| crystal | space group | case | functional | remark | result |
|---|---|---|---|---|---|
| rutile titanium dioxide | - | point defect Mg_Ti, charge -1, spin 1/2, about Cs symmetry, nucleus: Ti with 6 O at 1.91 to 2.02 Å, 4.54 Å from the atom with the most spin, mean of 2 alike | hybrid DFT (HSE06) | this charge is never the stable one | isotropic ⁴⁷Ti hyperfine coupling a -0.30 MHz; axial ⁴⁷Ti hyperfine coupling b (A∥ = a + 2b) -0.17 MHz; quadrupole coupling eQVzz/h of ⁴⁷Ti -19.0 MHz; field-gradient asymmetry η 0.39; net spin on the atom (in its Voronoi cell) 0.000 electrons |
| monoclinic zirconia | - | point defect Ti_Zr, charge -2, spin 1, about C1 symmetry, nucleus: Ti with 7 O at 2.15 to 2.35 Å, part of the defect and with the most spin | r2SCAN on HSE06 geometries | transition-metal guests' couplings missed their lab check; much of the isotropic part may be the PAW potential's error; the orbital term is left out, and may be large; in a test radical the isotropic part was over 25% off the all-electron value | isotropic ⁴⁷Ti hyperfine coupling a 18.8 MHz |
| β-Si3N4 | P63/m | interstitial Ti, charge +2, spin 1, about S6 symmetry, nucleus: Ti with 6 N at 2.39 Å, part of the defect and with the most spin | PBEsol on HSE06 geometries | transition-metal guests' couplings missed their lab check; much of the isotropic part may be the PAW potential's error; the orbital term is left out, and may be large | isotropic ⁴⁷Ti hyperfine coupling a 30.1 MHz |
| monoclinic hafnium oxide | P21/c, no. 14 | point defect Ti_Hf, charge -2, spin 1, about C1 symmetry, nucleus: Ti with 7 O at 2.14 to 2.34 Å, part of the defect and with the most spin | r2SCAN on HSE06 geometries | transition-metal guests' couplings missed their lab check; much of the isotropic part may be the PAW potential's error; the orbital term is left out, and may be large; in a test radical the isotropic part was over 25% off the all-electron value | isotropic ⁴⁷Ti hyperfine coupling a 20.3 MHz |
| Si (silicon) | - | point defect Ti_i, charge +2, spin 1, about C3v symmetry, nucleus: Ti with 10 Si at 2.48 to 2.81 Å, part of the defect and with the most spin | hybrid DFT (HSE06) | transition-metal guests' couplings missed their lab check; much of the isotropic part may be the PAW potential's error; the orbital term is left out, and may be large | isotropic ⁴⁷Ti hyperfine coupling a 17.5 MHz |
| antiferrodistortive strontium titanate | - | point defect Al_Ti, charge +1, spin 1, about C1 symmetry, nucleus: Ti with 6 O at 1.84 to 2.14 Å, 2.14 Å from the atom with the most spin, mean of 2 alike | r2SCAN on HSE06 geometries | some of the distortion may be the host's own; in a test radical the isotropic part was over 25% off the all-electron value | isotropic ⁴⁷Ti hyperfine coupling a 1.56 MHz; axial ⁴⁷Ti hyperfine coupling b (A∥ = a + 2b) -0.08 MHz |
| bixbyite indium oxide | Ia-3, no. 206 | Ti_In–O_i center, charge 0, spin 1/2, on the In site with 6 O at a mean 2.19 Å, about C1 symmetry, nucleus: Ti with 7 O at 1.85 to 2.23 Å, part of the defect, 1.85 Å from the atom with the most spin | DD-PBE0 on HSE06 geometries | transition-metal guests' couplings missed their lab check; this charge is never the stable one; much of the isotropic part may be the PAW potential's error; the orbital term is left out, and may be large | isotropic ⁴⁷Ti hyperfine coupling a 3.95 MHz |
| wurtzite GaN | P63mc | interstitial Ti, charge +1, spin 3/2, about C3v symmetry, nucleus: Ti with 6 N at 2.18 to 2.38 Å and 6 Ga at 2.34 to 2.56 Å, part of the defect and with the most spin | r2SCAN on HSE06 geometries | transition-metal guests' couplings missed their lab check; the ground state is unsure; much of the isotropic part may be the PAW potential's error; the orbital term is left out, and may be large; in a test radical the isotropic part was over 25% off the all-electron value | isotropic ⁴⁷Ti hyperfine coupling a 8.98 MHz |